Calculated properties

* Si2N2O (Cmc21), Al on Si's site next to B on Si's site, charge 0, spin 1, about C1 symmetry, nucleus: Al with 1 O at 1.70 Å and 3 N at 1.81 to 1.93 Å, part of the defect, 1.93 Å from the atom with the most spin: DD-PBE0 on HSE06 geometries aluminum-27 nuclear quadrupole coupling eQV_zz/h 10.3 MHz, net spin within the atom's Voronoi cell -0.001 electrons
* initially bare NiSi(010), in the setting Pnma, whose b is the shortest axis, after adsorbing 7.1 S per nm², reaction 1/2 S2(g) → S(surface), 1.13 nm² cell: RPBE//r2SCAN+rVV10 (remark: not checked against measurements; a rebuilt layer, which a real surface needn't reach; the starting surface has a lower form) mean ΔE$_{rxn}$ from zero up to this coverage -1.86 eV, mean energy of reaction for raising the coverage from 3.5 per nm² to this value -1.59 eV
* thermal ALD of Ti5Si3 on Si/Ti-terminated Ti5Si3(0001) from TiCpCl3, then SiH3N(CH3)2, doses: 10 Pa for 2 s then 100 Pa for 10 s, with 5 s purges: a mean-field microkinetic model on r2SCAN+rVV10//rev-vdW-DF2 (worse than guessing on published processes) (remark: this model missed its lab check; the model has no sink for the precursor's carbon, so any that stays limits growth; no growth of Ti5Si3, with solid TiH2 favoured; that may be false, as this functional puts deposition too far uphill) net number of Si atoms deposited per unit area per cycle at 100 °C 0.00 atoms/nm², net number of Ti atoms deposited per unit area per cycle at 100 °C 0.00 atoms/nm²
* SiHCl$_3$* on Si-terminated CoSi$_2$(111) at a preadsorbed Cp coverage of 4.0 nm⁻², surface cell area 1.49 nm²: rev-vdW-DF2 (remark: this method missed its lab check on clean surfaces; the layer has a lower arrangement that the search missed; the clean surface's cell may differ in width) ΔE$_{ads}$ relative to the clean surface (positive = weaker adsorption) -0.05 eV